Computed values

InGa3 [I4/mmm], (100) surface, 10.2 Å film by HSE06 hybrid DFT (remark: doubtful: it includes the strain energy of another functional's geometry) => surface formation energy 0.51 J/m2
barium zirconium tungsten nitride BaZrWN<sub>4</sub> [P2<sub>1</sub>/m, #11] by r2SCAN meta-GGA => formation energy -1.15 eV/atom